DFT results

When one extra Ru atom in porous carbon-doped silicon oxide (SiCOH) with two methyl groups for each three Si (charge state +2, E_F at midgap, averaged over the lowest-energy site of each cell) is calculated with PBEsol on r²SCAN geometries (remark: not checked against measurements; the glass is a bond-switching model; this method may prefer other sites), the E_sol vs. bulk Ru is 7.75 eV and the E_sol (ref. free Ru atom) is -0.02 eV.
When cobalt substituting for tungsten in tungsten mononitride [Pm-3m] (element-rich limits at μ_i = μ_i(pure element) or where a vacancy formation energy reaches zero, other compounds neglected) is calculated with PBEsol on r²SCAN geometries (remark: not checked against measurements), the solution energy of Co under W-rich conditions, relative to bulk Co is 2.23 eV and the solution energy of Co under N-rich conditions, relative to bulk Co is 1.14 eV.
We ran r²SCAN+rVV10 on r²SCAN geometries on an extra In atom in organosilicate glass (SiCOH) with one methyl group to each Si (charge +1, Fermi level at mid-gap, mean over cells' lowest sites) (remark: not checked against measurements; the glass is a bond-switching model) and found that its E_sol vs. bulk In is 1.06 eV and its E_sol (ref. free In atom) is -1.58 eV.
We ran RPBE on r²SCAN geometries on an extra Rh atom in amorphous Ti35Al15N50 (relaxed from the largest voids, mean over sites) (remark: not checked against measurements; a learned potential made the glass) and found that its E_sol vs. bulk Rh is 0.88 eV.
We ran r²SCAN+rVV10 on rescaled r²SCAN geometries on the V_Al–B complex in titanium trialuminide [I4/mmm] (lowest-energy Al site, B coordinated by 4 Ti and 8 Al, vacancy formation energy included, B from B2H6 releasing H2, Al referenced to the pure element) (remark: not checked against measurements) and found that its dissolution energy neglecting zero-point vibrations is 1.74 eV and its solution energy including r2SCAN zero-point energy is 1.34 eV.
We ran HSE06 on r²SCAN geometries on cadmium interstitial in hydrogenated silicon nitride glass (SiN:H), 20 at.% hydrogen (charge state 0, averaged over the lowest-energy site in each cell) (remark: not checked against measurements; the glass is a bond-switching model; the glass settled further in some cells) and found that its E_sol (ref. free Cd atom) is 0.57 eV.
We ran PBE0-D3(BJ) on r²SCAN+rVV10 geometries on one CO molecule in normal-density amorphous SiO2 generated by bond switching (deepest energy well in a single cell, centered 3.27 Å from the closest atom of the undisturbed matrix, with a closest contact of 3.09 Å between C and O) (remark: not checked against measurements; the glass is a bond-switching model) and found that its solution energy (relative to the free gas, negative if bound) is -0.34 eV.
We ran r²SCAN+rVV10 on r²SCAN geometries on a single interstitial Sn atom in a-AlN (charge state +4, E_F at midgap, averaged over the lowest-energy site of each cell) (remark: not checked against measurements; a learned potential made the glass) and found that its E_sol vs. bulk Sn is 4.96 eV and its E_sol (ref. free Sn atom) is 1.57 eV.